Calculations on a Ga vacancy near the interface of Al2O3 on GaN(0001) (6.1 Å into the GaN from interface 1 (Ga-face (0001) GaN against Al2O3), site bonded to 4 N) with HISS (remark: one site in one model; the defect moves or rebonds away from this site; not converged with the cell's size; the same calculation in HSE06 missed its lab check) yield a transition level above valence band of GaN (+4/+3) of 0.63 eV, a transition level above valence band of GaN (+3/+2) of 1.18 eV and a transition level above valence band of GaN (+2/0) of 1.33 eV.
With DFT-HSE06, we obtain for a near-interface Ga dangling bond with three N back-bonds at SiO2 on both polar faces of GaN (0.6 Å from the SiO2/Ga-face GaN(0001) interface (interface 1), on the GaN side) (remark: one site in one model; this method failed its lab check on Si and SiC) a transition level above valence band of GaN (+1/0) of 2.93 eV, a transition level below conduction band of GaN (+1/0) of 0.28 eV, a transition level above valence band of amorphous SiO2 (+1/0) of 3.96 eV and a transition level below conduction band of amorphous SiO2 (+1/0) of 3.51 eV.
Calculations on V_N near the Si3N4/GaN interface on the polar faces of GaN (6.0 Å into the GaN from interface 2 (N-face (000-1) GaN against Si3N4), site bonded to 4 Ga) with HISS (remark: one site in one model; the same calculation in HSE06 missed its lab check) yield a transition level above valence band of GaN (+3/+1) of 0.72 eV, a transition level above valence band of GaN (+1/0) of 3.59 eV and a transition level above valence band of GaN (0/-1) of 3.69 eV.
Calculations on an N vacancy near the interface of pseudomorphic Al0.25Ga0.75N on GaN(0001) (3.6 Å into the GaN from interface 2 (N-face (000-1) GaN against Al0.25Ga0.75N), site bonded to 4 Ga) with HISS (remark: one site in one model; a metastable level in HSE06; the same calculation in HSE06 missed its lab check) yield a transition level above valence band of GaN (+3/+2) of 0.93 eV and a transition level above valence band of GaN (+2/+1) of 0.85 eV.